Calculated properties

ordered Ga<sub>0.125</sub>Al<sub>0.875</sub>N (space group Cm), carbon-on-nitrogen substitution (C<sub>N</sub>), ordered alloy, substitution at a 2a site surrounded by 3 aluminum and 1 gallium atoms, on average 1.91 Å away by DFT-HSE06 => distance from the C atom to its nearest neighbour, N (charge +3) 1.18 Å, displacement of the C atom from the lattice site (charge +3) 2.27 Å